Simulation summary

- CrS6F2 in C2/m: r2SCAN+rVV10 exfoliation energy 22.0 meV Å⁻², layer exfoliation energy (ΔE_exf) 77 meV atom⁻¹, ionisation energy I of the free-standing layer 4.83 eV, single-layer electron affinity 3.93 eV
- Ca6Sb2AsP in P21/c, Er atom occupying a Ca lattice site (ErCa), 4e site at (0.37, 0.05, 0.25), most favorable growth conditions for the defect: r2SCAN+rVV10 with HSE06 band edges formation energy E_f of the defect with charge +1 for a Fermi level at the top of the valence band 0.00 eV, formation energy E_f of the defect with charge 0 for a Fermi level at the top of the valence band 1.57 eV, formation energy E_f of the defect with charge -1 for a Fermi level at the top of the valence band 3.51 eV
- BiBaBS4 in C2/m, N atom occupying a S lattice site (NS), Wyckoff position 8j (0.14, 0.25, 0.57): r2SCAN with HSE06 band edges (remark: further charges may be stable) zero-phonon line for electron capture in charge state 0 1.98 eV, relaxation energy E_rel (electron capture, initial charge 0) 1.02 eV, mean phonon energy ħω for electron capture at q = 0 47 meV, classical barrier for electron capture by multiphonon emission at a center of charge 0 0.23 eV, free-to-bound emission peak (radiative electron capture, initial q = 0) 0.96 eV, FWHM at room temperature of the luminescence from electron capture by a centre of charge 0 0.61 eV
- Y2O3, As migration by the interstitial mechanism, bixbyite, charge -1: CCSD(T) embedded in RPA+ (remark: this method missed its lab check) E_mig for diffusion in three dimensions 1.21 eV
- Pb2CdI6 in P-31m: r2SCAN+rVV10 hull distance 11 meV atom⁻¹, E_coh per atom 2.52 eV per atom, theoretical density 5.85 g/cc, formation enthalpy with spin-orbit coupling -0.651 eV per atom
- spinel MgEr2Se4, H interstitial (H_i), under the most favorable growth conditions for the defect: r2SCAN+rVV10 with HSE06 band edges formation energy (EF = Eg/2) 1.56 eV
- L21 AlTiZr2, (1 1 0) slab, outermost layer AlTiZr2, subsurface AlTiZr2: r2SCAN meta-GGA local moment on the titanium atoms nearest the surface 1.60 Bohr magnetons
- m-zirconia, Al–Ge complex (AlZr–GeZr): HSE06 hybrid DFT (remark: the host may rearrange around Al_Zr–Ge_Zr(+1); the host may rearrange around Al_Zr–Ge_Zr(+2)) double donor level (2+/1+) above Ev 0.40 eV, double donor level (2+/1+) below Ec 4.81 eV